At the ωB97X-D3(BJ) level, the transition state of the gas-phase addition Nb((CH3)3CN)(N(CH3)2)3 + SiH2Cl2 → Nb(SiH2ClNC(CH3)3)(N(CH3)2)3Cl (singlet pathway) shows a bond-breaking Si···Cl distance of 2.39 Å, a Si-Cl Mayer bond order (breaking bond) of 0.64, a length of the forming Nb–Cl bond of 3.44 Å, a Nb–Cl Mayer bond order (forming bond) of 0.22, a length of the forming Si–N bond of 1.79 Å and a Si–N Mayer bond order (forming bond) of 0.84.